| compound | case | functional | remark | E_strained − E_unstrained [meV/atom] |
|---|---|---|---|---|
| rock-salt tantalum carbide | +3% [001] uniaxial strain, lateral dimensions fixed | GGA-PBE | doubtful | 21.99 |